DFT results

When Cu on the Sc site at the Σ11 (113)[1-10] symmetric tilt grain boundary in L1_2 Al3Sc (solute swapped for a Sc atom 2.1 Å from the plane of the boundary, one per 1.11 nm² of boundary area) is calculated with r2SCAN (remark: not checked against measurements), the segregation energy from a substitutional site in bulk Al3Sc (negative if bound) is -0.05 eV. When N atom transfer from adsorbed CH3C(CH2)(CH3)N to the Si-terminated (112) surface of tetragonal WSi2, leaving CH3C(CH2)CH3* is calculated with r²SCAN+rVV10//rev-vdW-DF2 (remark: the same calculation in rev-vdW-DF2 missed its lab check), the activation barrier from the adsorbed reactant is 0.78 eV. We ran ωB97X-D3(BJ) on gaseous SiCl3Br⁺ (doublet, cation of: bromotrichlorosilane) and found that its highest Hirshfeld spin population on one Cl atom is 0.30 and its Hirshfeld spin population on the Br atom is 0.69. When the reaction CaCl* + F* + HCl(g) → CaCl2* + HF(g) at a top Ca atom (originally bonded to 7 F) on CaF2(111) (1.52 nm² cell) is calculated with RPBE//r²SCAN+rVV10 (remark: not checked against measurements), the reaction energy of the ligand's uptake is 0.10 eV. When an MFM capacitor at V = 0 (film: Pca21 HfO2 (001), both electrodes: Ir (111)) (single-domain film of 8 cation layers, sharp interfaces, fcc Ir electrodes strained to the film lattice, P relative to cubic fluorite) is calculated with r²SCAN+rVV10 (remark: not checked against measurements; the electrode is strained by up to 6.4%), the out-of-plane electric field in the film (negative if it opposes the polarization) is 0.2 MV/cm. We ran HSE06 on r²SCAN geometries on an O atom (bonded to 1 Ga and 2 Zn at 1.83 to 1.92 Å) in amorphous GaZnO_x (Ga/Zn = 5/1) (pristine, quenched model 2) (remark: such values missed their lab check; a learned potential made the glass) and found that its quadrupole coupling C_Q of ¹⁷O is 4.48 MHz. We ran ωB97M-V/SMD//B3LYP-D4 on the aqueous cleavage of the Si-Sn bond of Si(OH)3-SnH3 (a cluster model of SiGeSn) by water (3 further explicit waters, in pure water, associative path) (remark: this method missed its lab check; the change with temperature is unreliable) and found that its Gibbs energy barrier at 80 °C (largest rise from the reactants or any minimum reached first) is 66.9 kJ/mol, its log10 of the Eyring rate per bond in s⁻¹ (80 °C, in pure water) is 3.0, its Gibbs energy barrier at 160 °C (largest rise from the reactants or any minimum reached first) is 81.5 kJ/mol and its log10 of the Eyring rate per bond in s⁻¹ (160 °C, in pure water) is 3.1. When an O atom (of a hydroxyl; neighbours Zn at 2.01 Å (which has 5 O), Zn at 2.05 Å (4 O), Zn at 2.12 Å (5 O); H at 0.976 Å; 0.98 Å from the defect) at an O vacancy holding two H (charge +2; as one H on metal and a hydroxyl; the missing O was bonded to 4 Zn; nearest metals Zn at 2.0 Å, Zn at 2.3 Å, Zn at 2.3 Å, Zn at 2.3 Å and Zn at 3.5 Å) in amorphous multicomponent oxide with In, Ga and Zn cations in a mole ratio of 1:1:4 is calculated with HSE06 on r²SCAN geometries (remark: such values missed their lab check; a learned potential made the glass), the quadrupole coupling C_Q of ¹⁷O is -5.91 MHz and the field-gradient asymmetry η is 0.41. We ran HSE06 on r²SCAN geometries on a Ga atom (bonded to 4 O; 3.90 Å from the defect) at an O vacancy holding one H (charge -1; as H on metal; the missing O was bonded to 2 In and 1 Zn; nearest metals Zn at 1.7 Å, In at 1.7 Å, In at 2.3 Å, Zn at 3.2 Å and In at 3.3 Å) in low-density amorphous InGaZnO4 (5.53 g/cm³) (remark: such values missed their lab check; a learned potential made the glass; metals trap two of the electrons, and in HSE06 such forms are almost never as stable as charge +1) and found that its quadrupole coupling C_Q of ⁷¹Ga is -15.0 MHz. When the gas-phase dissociative ionization e⁻ + WO(OMe) → W(OMe)⁺ + O + 2 e⁻ is calculated with r²SCAN-D4//ωB97X-D3(BJ) (remark: not checked against measurements), the thermochemical threshold energy at 0 K is 14.83 eV. When the reaction MoCl5 → MoCl4* + Cl* at a full inhibitor layer of methanesulfonic acid (bound by MeSO3H + OH* → CH3SO3* + H2O; 3.6 per nm²) on amorphous Al2O3 with 7.2 OH/nm² (A = 1.11 nm² per cell) is calculated with rev-vdW-DF2//r²SCAN+rVV10 (remark: not checked against measurements; a surface atom is drawn up, over an unknown barrier; one patch of a glass that a learned potential made; the slab has a lower form), the reaction energy (from the separated reactants to the adsorbed products) is 0.04 eV. We ran HSE06 on interstitial H near the interface of HfO2/SiO2 on Si0.75Ge0.25(001) strained to Si (0.7 Å into the amorphous SiO2 from interface 4, the lower (001) face of Si0.75Ge0.25 against SiO2, bonded to 1 O at charge +1, bonded to 1 Si at charge -1, Fermi level at the VBM of Si0.75Ge0.25, against H2 molecules) (remark: one site in one model; the defect moves or rebonds away from this site; not checked against measurements) and found that its formation energy (charge 0) is 1.39 eV. We ran RPBE on r²SCAN+rVV10 geometries on Bi adatom on free-standing graphene with a hexavacancy (one six-membered ring missing) whose 6 rim atoms are replaced by N (remark: the same calculation in r2SCAN+rVV10 missed its lab check) and found that its binding energy (at its deepest site, against the free atom, positive if bound) is 3.39 eV and its energy relative to an adatom on the pristine sheet (at its deepest site) is -3.50 eV. When Cd on Si's site in 4H-SiC (space group P63mc) (on the hexagonal site of Si, net spin 3 μB at charge +1 and 2 μB at charge 0) is calculated with r²SCAN + one-dimensional multiphonon theory with HSE06 coupling (remark: other routes probably dominate; depends on where the coupling is taken; such values missed their lab check badly, and real capture can be far faster), the direct multiphonon capture cross-section at 300 K (hole capture at charge 0) is 1.5e-17 cm². We ran ωB97M-V without VV10//ωB97X-D3(BJ) on gaseous GeMe4 (name: tetramethylgermane) and found that its dipole moment is 0.00 D. When In on Si's site next to In on Si's site in diamond cubic Si (space group Fd-3m) (charge -1, spin 1/2, about D3d symmetry, nucleus: Si with 4 Si at 2.34 to 2.36 Å, 5.83 Å from the atom with the most spin, mean of 6 alike) is calculated with r²SCAN on HSE06 geometries, the net spin on the atom (in its Voronoi cell) is 0.015 electrons. When a K interstitial in low quartz (silicon(IV) oxide) (total spin moment of 0 μB in the +1 charge state and 1 μB in the 0 charge state) is calculated with DD-r²SCAN (remark: one charge is never the lowest (negative U)), the transition level above valence band (+1/0) is 9.32 eV and the transition level below conduction band (+1/0) is 1.26 eV. We ran LC-ωPBE-D3(BJ)/SMD//B3LYP-D4 on the cleavage of the Mo–O bond by aqueous HF2⁻ in the MoO2(OH)-OMoO2OH cluster model of MoO3 (3 additional explicit waters, etchant concentration 1 mol/L, via initial coordination of the entering group to the metal) (remark: this method missed its lab check; the change with temperature is unreliable; rough, as its top isn't a saddle; the metal has fewer neighbors than in many solids, so may react far more easily than its film; the metal may hold too few waters; ωB97M-V's barriers on metals are below measured ones; forms with a further bridge, which can be much lower, were left out) and found that its log10 of the Eyring rate per bond in s⁻¹ (80 °C, 1 mol/L of etchant) is 7.6. We ran ωB97X-D3(BJ) on gaseous InMe2(NCO) (name: (isocyanato)dimethylindium) and found that its zero-point energy is 2.302 eV. We ran PBE0-D3(BJ) on the gas-phase reaction Hf(NMe2)3(OH) → Hf(NMe2)2(OH) + NMe2 and found that its Hf-N distance to the leaving ligand in the reactant is 2.032 Å, its total Wiberg-Mayer bond order to the leaving ligand is 0.96, its relaxed force constant of the bond that breaks is 303 N/m, its Bader charge on the leaving ligand in the reactant is -0.60 e and its electronic dissociation energy to unrelaxed fragments is 402 kJ/mol. When the reaction 2 Ru(CO)5(g) + Si3H8(g) → Ru2Si3(s) + 10 CO(g) + 4 H2(g) is calculated with r²SCAN+rVV10//rev-vdW-DF2 (remark: this method missed its lab check, putting depositions too far uphill), the electronic reaction energy is 3.39 eV, the reaction free energy with each gas at 1 bar (200 °C) is -3.88 eV, the reaction free energy with each gas at 1 bar (300 °C) is -5.25 eV and the reaction free energy with each gas at 1 bar (400 °C) is -6.61 eV. We ran scalar-relativistic LDA on an isolated system of one neutral boron atom and one neutral aluminum atom (collision: head-on, energy: CM frame, electronic state: lowest found) (remark: not checked against measurements) and found that its distance of closest approach (at 1000 eV) is 0.2581 Å and its distance of closest approach (at 3000 eV) is 0.1387 Å. When a Cl atom (in BCl2; bonded to B, and to Mo of the surface) of the adsorbed product of the step BCl3 → BCl2* + Cl* on bare Mo(110) (coverage 0.89 per nm²) is calculated with PBEsol ΔSCF on r²SCAN+rVV10 geometries (remark: its lab check passed, but had no case like this; the product may have lower forms), the core-level Cl 2p3/2 binding energy (from the Fermi level, calibrated to one measured line) is 199.29 eV. When the reaction O-H* + HfCl4 → O-HfCl3* + HCl at a full inhibitor layer of butylamine (bound by BuNH2 + OH* → C4H10N* + H2O; 4.2 per nm²) on amorphous HfO2 with 6.7 OH/nm² (A = 1.19 nm² per cell) is calculated with rev-vdW-DF2//r²SCAN+rVV10 (remark: not checked against measurements; from a constrained structure, not a true saddle; one patch of a glass that a learned potential made; the top may be a constrained point on the way into the layer), the transition-state energy (relative to the separated reactants) is -0.04 eV and the shift of the transition-state energy by the inhibitor (inhibited less uninhibited surface, each at its best site) is 1.28 eV. We ran a collision-limit estimate on PBE0-D3(BJ) on the gas-phase reaction VPh4 → VPh3 + Ph (remark: not checked against measurements) and found that its log10 of an upper bound on the high-pressure rate constant in s⁻¹ (200 °C) is -8.3, its log10 of an upper bound on the high-pressure rate constant in s⁻¹ (300 °C) is -3.4 and its log10 of an upper bound on the high-pressure rate constant in s⁻¹ (400 °C) is 0.1. We ran PBEsol on a vacancy of W in W (space group Im-3m) (in the lowest form on its migration path) (remark: this method missed its lab check) and found that its relaxation volume is -5.5 Å³. When an In atom (neighbours O at 2.04, 2.06 and 2.12 Å; H at 2.29 Å; nearest metal In at 3.23 Å; 2.07 Å from the defect) with the most spin in its sphere at an O vacancy holding one H (charge 0; as H on metal; the missing O was bonded to 4 In; nearest metals In at 2.1 Å, In at 2.1 Å, In at 2.6 Å, In at 2.6 Å and In at 2.9 Å) in amorphous multicomponent oxide with In, Ga and Zn cations in a mole ratio of 3:1:1 is calculated with LAK on r²SCAN geometries (remark: a learned potential made the glass; it may ionize in a larger cell; this form is never the stable one in HSE06), the net s spin on the atom (in its PAW sphere) is 0.147 electrons, the net p spin on the atom (in its PAW sphere) is 0.103 electrons and the net d spin on the atom (in its PAW sphere) is -0.002 electrons. When the reaction CO* → C* + O* on Si-terminated C49-TiSi2(021) (axes a < c < b) is calculated with r²SCAN+rVV10//rev-vdW-DF2 (remark: not checked against measurements), the reaction energy (each species adsorbed separately) is -1.84 eV. When a short-circuited TiC(111)/GaN(0001)/TiC(111) capacitor with a wurtzite film and C-terminated electrodes (8 cation planes thick, rock-salt TiC strained to fit the film, single domain, at the interface that the polarization points away from) is calculated with r²SCAN+rVV10 (remark: not checked against measurements; an interface reacted), the areal density of contacts from the film's N to the electrode's Ti is 34.2 per nm², the shortest length of contacts from the film's N to the electrode's Ti is 2.22 Å and the mean length of contacts from the film's N to the electrode's Ti is 2.23 Å. We ran DLPNO-CCSD(T)/CBS//B3LYP-D4 plus ωB97M-V/SMD solvation on the breaking of the Si-O bond in a cluster model of SiO2, Si(OH)3-OSiH3, on reaction with HF in the aqueous phase (2 additional explicit water molecules, 1 M etchant, associative mechanism) (remark: this method missed its lab check) and found that its Gibbs energy barrier at 25 °C (largest rise from the reactants or any minimum reached first) is 72.3 kJ/mol and its log10 of the Eyring rate per bond in s⁻¹ (25 °C, 1 mol/L of etchant) is 0.1. When the gas-phase reaction SiH3Cl → SiHCl + H2 is calculated with r²SCAN-D4//PBE0-D3(BJ) (remark: the same calculation in ωB97M-V missed its lab check), the activation enthalpy at 298 K (one step) is 244.5 kJ/mol. We ran ωB97M-V//ωB97X-D3(BJ) on the process InH3(CO)(g) + e⁻ → InH2(CO)(g) + H⁺(g) + 2e⁻ (remark: not checked against measurements) and found that its thermochemical threshold energy at 0 K is 16.56 eV.